Calculated properties

vdW-DF2 predicts that the (100) surface of CaZn3Ge2 (calcium zinc germanide) (No. 12) (d_slab = 14.4 Å) has a computed band gap of 0.00 eV.